At the optB86b-vdW level, a Ti-on-Sc substitution (Ti(Sc)) in orthorhombic Mg2ScPd (Cmcm, No. 63) (1 in 6) (remark: doubtful: it includes the strain energy of another functional's geometry) shows a ΔE_sub of 1.2 eV.
According to HSE06, a sheet of Sn2Pt2SSe7 (Cm) (1 layer) (remark: doubtful) has an EA of 4.5 eV.
At the HSE06 level, a two-dimensional crystal of tetragonal In2PbF4 (I4/mmm, No. 139) (4 layers) shows a calculated minimum vertical band gap of 2.310 eV.
At the HSE06 level, the (10-10) surface of trigonal Rh2Pt7 (P-31m, No. 162) (12.4 Å film) shows a DOS within ~0.2 eV of EF of 1.124 states/eV per atom.
According to r2SCAN+D3(BJ), Ru substituting for Ti in Ti2NbVO8 (Immm) (1 in 8) (remark: doubtful) has a total spin moment per cell of 6 μ_B and a highest spin moment of any atom of 1.456 μ_B.
At the HSE12 level, a Ca-on-La substitution (Ca(La)) in hexagonal La3TiBi5 (P6_3/mcm, No. 193) (1 in 12) shows a DOS within ~0.4 eV of EF of 0.252 states/eV per atom.
At the r2SCAN level, a (10-10) film of CoSn (about 10 Å thick, with Si for the outermost Sn) (remark: doubtful: the cell isn't fully relaxed) shows a DOS within ~0.2 eV of EF of 0.658 states/eV per atom, a spin polarization near the Fermi level of -10.74 % and a highest spin moment of any atom of 1.131 μ_B.
According to r2SCAN, a Sb-on-W substitution (Sb(W)) in monoclinic WP2 (1 in 12) has a DOS within ~0.4 eV of EF of 0.325 states/eV per atom.
According to HSE12s+SOC, an Al-on-Ga substitution (Al(Ga)) in tetragonal Ti5IrGa2 (I4/mmm, No. 139) (25% Al) (remark: doubtful: the cells may differ in a second way, such as a distortion that only some of them made, so their differences needn't come from the stated change) has a DOS within ~0.4 eV of EF of 0.497 states/eV per atom.
At the HLE17 level, orthorhombic RbCuMnTeS (C222_1, No. 20) (remark: not the ground state) shows a net magnetization of 1.0 μB/atom.
At the HSE06 level, a two-dimensional crystal of BiAsSe3 shows a valence band maximum below the vacuum level of 6.1 eV.
At the MS2 level, the (100) surface of monoclinic HgC4N2H4Br2 (C2/m, No. 12) (17.9 Å film) shows an EA of 3.6 eV.
According to r2SCAN+rVV10, the (111) surface of cubic Ni6Zn2N (Fm-3m, No. 225) (4.2 Å film) (remark: doubtful: it includes the strain energy of another functional's geometry) has a surface energy σ of 2.3 J/m2.
According to r2SCAN+D3(BJ), a neutral vacancy on the S sublattice (V(S)) (site 2 of 3) in hexagonal TaMo3S6Se2 (P-6m2, No. 187) (48-atom cell) has an average outward displacement of the defect's nearest neighbors of -0.020 Å and a maximum host-atom displacement of 0.068 Å.
According to PBEsol, the (11-20) surface of rhombohedral CsLaTe2 (R-3m, No. 166) (9.4 Å film) has an EA of 2.6 eV.
At the r2SCAN level, a Zr-on-Hf substitution (Zr(Hf)) (6-fold site) in orthorhombic Hf5IrGa2 (Fmmm, No. 69) (1 in 20) shows a unit cell dimension a of 9.735 Å, a lattice parameter b of 9.752 Å, a c-axis lattice parameter of 12.98 Å, a doped-site bond distance d_avg, averaged over the 6 nearest neighbours of 2.878 Å and a relative change in volume per atom of 0.199 %.
At the r2SCAN level, the (100) surface of monoclinic CsCaMnCl6 (C2, No. 5) (3.5 Å film) shows a surface energy σ of 0.2 J/m2.
According to PBEsol, the (010) surface of monoclinic SrMnZrN3 (P2_1/m, No. 11) (9.9 Å film) (remark: doubtful) has an average nearest-neighbour interatomic distance of 1.991 Å, a slab thickness between the outermost nuclei of 8.456 Å and a shortest nearest-neighbor distance of 1.687 Å.
At the r2SCAN level, CaPt2In (P63/mmc) shows a formation energy of -0.8 eV/atom.
According to r2SCAN, a neutral vacancy on the Zn sublattice (V(Zn)) (site 1 of 3) in rhombohedral CdZn3S4 (R3m, No. 160) (32-atom cell, from the pure elements) (remark: doubtful) has a defect formation enthalpy ΔHf of 4.5 eV.
According to vdW-DF3-opt2, rhombohedral Sc4Ir3Ag (R-3m, No. 166) has a DOS within ~0.2 eV of EF of 0.496 states/eV per atom.
According to r2SCAN, the (11-20) surface of trigonal MgCdZn2Te4 (P3m1, No. 156) (4.4 Å film) has a valence band maximum below the vacuum level of 6.0 eV.
At the PBEsol level, a Pd-on-Ni substitution (Pd(Ni)) (next to 3 Al, 1 Cu, 3 Ni and 4 Ti) in trigonal Ti2Ni3CuAl2 (P3m1, No. 156) (1 in 12) shows a ΔE_sub of 0.0 eV.
At the PBEsol level, cubic Sc6Al2O (Fm-3m, No. 225) shows a calculated electronic band gap of 0.0 eV.